formula; case; method; remark; lower limit of log10 of the uptake rate on Cu(111) over that on HfO2 (150 °C); lower limit of log10 of the uptake rate on Cu(111) over that on HfO2 (250 °C); lower limit of log10 of the uptake rate on Cu(111) over that on HfO2 (350 °C); upper limit of log10 of the uptake rate on Cu(111) over that on HfO2 (150 °C); upper limit of log10 of the uptake rate on Cu(111) over that on HfO2 (250 °C); upper limit of log10 of the uptake rate on Cu(111) over that on HfO2 (350 °C)
clean Cu(111) vs. amorphous HfO2 with 6.7 OH/nm²; "initial uptake of HfCl4 after the inhibitor pyridine (100 Pa; a full layer wherever it stays), precursor gas at 10 Pa"; transition-state theory on optB88-vdW//r2SCAN+rVV10 (no better than guessing on published processes); "r2SCAN+rVV10 missed its lab check on sticking probabilities; first steps on ideal surfaces, not a film's selectivity; one patch of a glass that a learned potential made; the limits are for a further step that takes 1 s or no time; this approach missed its lab check on selectivity; uptake on Cu(111) is rough; uptake on HfO2 may be too high"; -8.1; -9.6; -10.6; 0.0; 0.0; 0.0